DFT results

pristine Ru(0001), reaction RuCpEt(CO)2 → Ru(C5H5)Et(CO)* + CO* (RuCpEt(CO)2 = dicarbonyl(cyclopentadienyl)(ethyl)ruthenium) at a full inhibitor layer of butanethiol (bound by BuSH → C4H9S* + ½ H2; 5.7 per nm²), less one molecule per cell,, 1.57 nm² supercell, gas pressure 10 Pa | transition-state theory on rev-vdW-DF2//r²SCAN+rVV10 (remark: not checked against measurements; from a constrained structure, not a true saddle; the inhibitors move aside, over an unknown barrier; the top may be a constrained point on the way into the layer; with estimated vibrations) | log10 k_fwd (k_fwd in s⁻¹, adsorbed reactant) at 250 °C -4.1
β-Si₃N₄(0001) with a mixed termination of Si-H at 6.0 nm⁻² and NH at 6.0 nm⁻², reaction Si-H* + HfCp(NMe2)3 → Si-Hf(C5H5)(NMe2)2* + HNMe2 (HfCp(NMe2)3 = (cyclopentadienyl)tris(dimethylamido)hafnium), 1.50 nm² supercell, gas pressure 10 Pa | transition-state theory on optB88-vdW//r²SCAN+rVV10 (remark: r2SCAN+rVV10 missed its lab check on sticking probabilities; a lower path may exist; with estimated vibrations) | log10 k_fwd (k_fwd in s⁻¹, adsorbed reactant) at 250 °C -10.0
pristine Mo(110), reaction [C6H17N2Si]* + Mo(CO)6 → [C6H17N2Si]Mo(CO)5* + CO at a full inhibitor layer of bis(dimethylamino)dimethylsilane (bound by SiMe2(NMe2)2 → SiC6H17N2* + ½ H2; 2.0 per nm²), 1.54 nm² supercell, gas pressure 10 Pa | transition-state theory on rev-vdW-DF2//r²SCAN+rVV10 (remark: not checked against measurements; an unconfirmed saddle; other bonds change too; with estimated vibrations) | log10 k_fwd (k_fwd in s⁻¹, adsorbed reactant) at 250 °C -9.8
chlorinated monoclinic HfO₂(1̄11) surface with 2.3 terminal and 6.9 bridging Cl atoms per nm², reaction Cl* + Hf(MeCp)2Me(OMe) → OMe* + Hf(MeCp)2MeCl (Hf(MeCp)2Me(OMe) = methoxo(methyl)bis(methylcyclopentadienyl)hafnium), 1.31 nm² supercell, gas pressure 10 Pa | transition-state theory on HSE06-D3(BJ)//r²SCAN+rVV10 (remark: r2SCAN+rVV10 missed its lab check on sticking probabilities; includes the strain of a crowded layer; with estimated vibrations) | log10 k_fwd (k_fwd in s⁻¹, adsorbed reactant) at 250 °C -9.0
bare W(110), reaction [C6H5N]H* + Ta(NtBu)(NMe2)3 → [C6H5N]Ta(NtBu)(NMe2)2* + HNMe2 (Ta(NtBu)(NMe2)3 = (tert-butylimido)tris(dimethylamido)tantalum) at a full inhibitor layer of aniline (bound by aniline → C6H6N* + ½ H2; 2.7 per nm²), less one molecule per cell,, 1.48 nm² cell, gas at 10 Pa | transition-state theory on rev-vdW-DF2//r²SCAN+rVV10 (remark: not checked against measurements; from a constrained structure, not a true saddle; its electronic state is in doubt; with estimated vibrations) | log10 k_fwd (k_fwd in s⁻¹, adsorbed reactant) at 250 °C 3.6
silicon (100)-(2×1) surface in which every dimer carries one OH group and one hydrogen atom (OH always on the same side of the row), reaction Si-H* + Ru(dmbd)(CO)3 → Si-Ru(CO)3(dmbd·H)* (Ru(dmbd)(CO)3 = tricarbonyl(2,3-dimethylbutadiene)ruthenium), 1.18 nm² supercell, gas pressure 10 Pa | transition-state theory on ωB97M-V//r²SCAN+rVV10 (remark: r2SCAN+rVV10 missed its lab check on sticking probabilities; the saddle may be that of another motion; with estimated vibrations) | log10 k_fwd (k_fwd in s⁻¹, adsorbed reactant) at 250 °C -3.0
a-Ta₂O₅, 4.7 OH·nm⁻², with O-Ru(C₅H₅)(CO)₂* from CpRu(CO)2Et (O-H* + RuCpEt(CO)2 → O-Ru(C₅H₅)(CO)₂* + C₂H₆), reaction Ru(C5H5)(CO)2* + H2 → RuH(CO)2* + CpH, 1.27 nm² supercell, gas pressure 10 Pa | transition-state theory on ωB97M-V//r²SCAN+rVV10 (remark: not checked against measurements; a higher saddle may lie on the way; one patch of a glass that a learned potential made; the slab has a lower form) | log10 k_fwd (k_fwd in s⁻¹, adsorbed reactant) at 250 °C -2.4
OH-covered wurtzite CoO(0001) (5.7 bridging OH/nm²) as a model for the native oxide on Co, reaction O-[C6H11]* + MoCl5 → O-MoCl4* + [C6H11]Cl* at a full inhibitor layer of 3-hexyne (bound by hexyne + H* → C6H11*; 2.8 per nm²), less one molecule per cell,, 1.40 nm² supercell, gas pressure 10 Pa | transition-state theory on HSE06-D3(BJ)//r²SCAN+rVV10 (remark: not checked against measurements; an unconfirmed saddle; its electronic state is in doubt; with estimated vibrations) | log10 k_fwd (k_fwd in s⁻¹, adsorbed reactant) at 400 °C -10.3
amorphous SiO₂ with 4.1 OH/nm², reaction O-H* + Ru(tmm)(CO)3 → O-Ru(CO)3(tmm·H)* (Ru(tmm)(CO)3 = tricarbonyl(trimethylenemethane)ruthenium) at a full inhibitor layer of phenylphosphonic acid (bound by PhPO3H2 + OH* → PC6H6O3* + H2O; 3.4 per nm²), 1.45 nm² supercell, gas pressure 10 Pa | transition-state theory on ωB97M-V//r²SCAN+rVV10 (remark: not checked against measurements; a surface atom is drawn up, over an unknown barrier; from a constrained structure, not a true saddle; one patch of a glass that a learned potential made; the slab has a lower form; with estimated vibrations) | log10 k_fwd (k_fwd in s⁻¹, adsorbed reactant) at 250 °C -32.2
clean (100)-oriented TiN surface, reaction Ru(cymene)(chd) → Ru(chd)* + cymene* (Ru(cymene)(chd) = (1,3-cyclohexadiene)(p-cymene)ruthenium) at a full inhibitor layer of acetic acid (bound by AcOH → C2H3O2* + ½ H2; 5.6 per nm²), 1.78 nm² supercell, gas pressure 10 Pa | transition-state theory on optB88-vdW//r²SCAN+rVV10 (remark: not checked against measurements; a surface atom is drawn up, over an unknown barrier; from a constrained structure, not a true saddle; its electronic state is in doubt; the inhibitors move aside, over an unknown barrier; with estimated vibrations) | log10 k_fwd (k_fwd in s⁻¹, adsorbed reactant) at 250 °C -46.0
pristine Cu(111), reaction [C4H9S]* + RuCpEt(CO)2 → Et* + [C4H9S]Ru(C5H5)(CO)2 (RuCpEt(CO)2 = dicarbonyl(cyclopentadienyl)(ethyl)ruthenium) at a full inhibitor layer of butanethiol (bound by BuSH → C4H9S* + ½ H2; 6.1 per nm²), 1.48 nm² supercell, gas pressure 10 Pa | transition-state theory on rev-vdW-DF2//r²SCAN+rVV10 (remark: not checked against measurements; a surface atom is drawn up, over an unknown barrier; an inhibitor lifts off the surface, over an unknown barrier; from a constrained structure, not a true saddle; with estimated vibrations) | log10 k_fwd (k_fwd in s⁻¹, adsorbed reactant) at 250 °C -35.0
amorphous WO3 with 4.1 OH per nm² (a model of tungsten's native oxide), reaction Mo(PhEt)2 → C16H19Mo* + H* (by C-H scission; Mo(PhEt)2 = bis(ethylbenzene)molybdenum), 1.46 nm² cell, gas at 10 Pa | transition-state theory on optB88-vdW//r²SCAN+rVV10 (remark: r2SCAN+rVV10 missed its lab check on sticking probabilities; a lower path may exist; an electron probably moves on adsorption; an upper limit; one patch of a glass that a learned potential made; the adsorbed molecule is an ion; with estimated vibrations) | log10 k_fwd (k_fwd in s⁻¹, adsorbed reactant) at 250 °C -20.6
clean (110)-oriented NiAl surface, reaction [C6H6N]* + Ru(EtCp)2 → EtCp* + [C6H6N]Ru(EtCp) (Ru(EtCp)2 = bis(ethylcyclopentadienyl)ruthenium) at a full inhibitor layer of aniline (bound by aniline → C6H6N* + ½ H2; 4.3 per nm²), 0.92 nm² supercell, gas pressure 10 Pa | transition-state theory on optB88-vdW//r²SCAN+rVV10 (remark: not checked against measurements; a structure isn't fully relaxed; a surface atom is drawn up, over an unknown barrier; from a constrained structure, not a true saddle; with estimated vibrations) | log10 k_fwd (k_fwd in s⁻¹, adsorbed reactant) at 250 °C -34.5
pristine Co(0001), reaction [C4H7O]* + MoCl5 → Cl* + [C4H7O]MoCl4* at a full inhibitor layer of butanal (bound by butanal → C4H7O* + ½ H2; 6.1 per nm²), 1.47 nm² supercell, gas pressure 10 Pa | transition-state theory on optB88-vdW//r²SCAN+rVV10 (remark: not checked against measurements; a structure isn't fully relaxed; an upper limit; from a constrained structure, not a true saddle; the adsorbed precursor is ionized, so this holds only at about one per cell; the top may be a constrained point on the way into the layer; the true top may be higher; with estimated vibrations) | log10 k_fwd (k_fwd in s⁻¹, adsorbed reactant) at 400 °C -15.7
bare Pt(111), reaction Ru(EtCp)(NC4H4) → Ru(NC4H4)* + EtCp* (Ru(EtCp)(NC4H4) = (ethylcyclopentadienyl)(pyrrolyl)ruthenium), 1.07 nm² cell, gas at 10 Pa | transition-state theory on optB88-vdW//r²SCAN+rVV10 (remark: r2SCAN+rVV10 missed its lab check on sticking probabilities; a lower, reacted state exists; crowded by its periodic images; its electronic state is in doubt; with estimated vibrations) | log10 k_fwd (k_fwd in s⁻¹, adsorbed reactant) at 250 °C 4.7
amorphous MoO3 with 4.1 OH per nm² (a model of molybdenum's native oxide), carrying the product of Ru(chd)(CO)3 → Ru(chd)(CO)2* + CO, reaction Ru(chd)(CO)2* + H2 → Ru(chd)(CO)(H2)* + CO, 1.46 nm² supercell, gas pressure 10 Pa | transition-state theory on rev-vdW-DF2//r²SCAN+rVV10 (remark: not checked against measurements; an approximate top, which may be no true saddle; one patch of a glass that a learned potential made; the precursor's own reaction is doubtful; with estimated vibrations) | log10 k_fwd (k_fwd in s⁻¹, adsorbed reactant) at 250 °C -3.5